## CoNbO4 in C2/m
r2SCAN+rVV10 results
magnetic moment per atom: 0.00 μ_B/atom

## Sr2YOsO6 in P21/c
r²SCAN results
magnetic moment per atom: 0.00 μ_B/atom

## monoclinic Gd2ZrO5 in C2/c
r²SCAN results
magnetic moment per atom: 0.00 μ_B/atom

## cubic SnSb3 in Im-3m
r2SCAN+rVV10 results
magnetic moment per atom: 0.00 μ_B/atom

## Sc2Au3Ga5 in Cmc21
r²SCAN results
magnetic moment per atom: 0.00 μ_B/atom

## As4Se3S3 in Pmc21
HSE06+D3 results
magnetic moment per atom: 0.00 μ_B/atom

## LiCrPO4 in P21/m
r2SCAN+U results
magnetic moment per atom: 0.00 μ_B/atom

## rhombohedral AuCrSe2 in R3m
r²SCAN results
magnetic moment per atom: 0.00 μ_B/atom

## orthorhombic Ti3Tc in Immm
r²SCAN results
magnetic moment per atom: 0.00 μ_B/atom

## orthorhombic BaSrAuN in Cmcm
r²SCAN results
magnetic moment per atom: 0.00 μ_B/atom

## tetragonal ScHfSb in P4/nmm
r2SCAN+rVV10 results
magnetic moment per atom: 0.00 μ_B/atom

## Y7Cu3Te12 in P1
r2SCAN+rVV10 results
magnetic moment per atom: 0.00 μ_B/atom

## monoclinic Cs3BS3 in P2_1/c
r²SCAN results
magnetic moment per atom: 0.00 μ_B/atom

## orthorhombic ZnSO4 in Cmcm
r2SCAN+U results
magnetic moment per atom: 0.00 μ_B/atom

## RbIr4Sb12 in Im-3
r²SCAN results
magnetic moment per atom: 0.00 μ_B/atom

## ScAlO3 perovskite in Pnma
r2SCAN+rVV10 results
magnetic moment per atom: 0.00 μ_B/atom